Computed values

compound  space group  system  theory  remark  result
Pd4Pt  Fmmm  -  PBEsol+DMFT  -  largest lasting moment of a d shell in the paramagnet 0.106 μB; largest instantaneous moment of a d shell 0.750 μB; mass enhancement of the quasiparticles 1.139
MnRhPtAl  F-43m  on the lattice of MnCoPtAl  PBEsol+DMFT  -  largest lasting moment of a d shell in the paramagnet 3.813 μB; largest instantaneous moment of a d shell 3.929 μB
Ti2AgH2  I4/mmm, No. 139  -  PBEsol+DMFT  -  largest lasting moment of a d shell in the paramagnet 0.233 μB; largest instantaneous moment of a d shell 1.660 μB; mass enhancement of the quasiparticles 1.245
TiCu2Al  Fm-3m, No. 225  -  PBEsol+DMFT  -  largest lasting moment of a d shell in the paramagnet 0.139 μB; largest instantaneous moment of a d shell 1.659 μB; mass enhancement of the quasiparticles 1.145
Ta5Fe  P4/mmm, No. 123  (100) biaxial strain, ε = -1.2%  PBEsol+DMFT  -  largest lasting moment of a d shell in the paramagnet 0.452 μB; largest instantaneous moment of a d shell 1.827 μB; mass enhancement of the quasiparticles 1.182
CdCuOS  P4/nmm, No. 129  (100) biaxial strain, ε = -1.5%  PBEsol+DMFT  -  largest lasting moment of a d shell in the paramagnet 0.719 μB; largest instantaneous moment of a d shell 0.881 μB
Ti3Rh  Fm-3m, No. 225  -  PBEsol+DMFT  not the ground state  largest lasting moment of a d shell in the paramagnet 0.770 μB; largest instantaneous moment of a d shell 1.812 μB; mass enhancement of the quasiparticles 1.468
NiCu2Sn4  C2/m, No. 12  +1% [001] uniaxial strain  PBEsol+DMFT  -  largest lasting moment of a d shell in the paramagnet 0.018 μB; largest instantaneous moment of a d shell 0.938 μB; mass enhancement of the quasiparticles 1.055